With PBE+D3(BJ), we obtain for SbVS$_4$ (#187) a net spin moment of 0.12 μB per atom.